Calculated properties

When the fragmentation of surface-bound Al(CH₃)₃ into surface-bound Al(CH₃)₂ and CH₃ on the (321) face of molybdenum initially covered by 7.2 CH₃/nm² (A = 1.11 nm²) is calculated with optB88-vdW//rev-vdW-DF2 (remark: the same calculation in rev-vdW-DF2 missed its lab check on clean surfaces' barriers; the saddle has no imaginary mode on a rigid slab; the layer rearranges into a higher form than its reference, and a lower one may exist; the search may have missed a lower arrangement of the layer), the E_TS − E(gas-phase reactant) is 0.25 eV.
We ran r2SCAN+rVV10 on the Zn_n cluster (n = 2) on silylated α-cristobalite SiO₂(101) (OSiMe3 coverage 2.4 nm⁻², OH coverage 2.4 nm⁻²) (non-reacted adsorption configuration) (remark: this method missed its lab check; may include a change of the surface itself; an atom lies within the surface; the flat form isn't level) and found that its relative energy of the upright or heaped isomer with respect to the flat-lying isomer is 0.00 eV.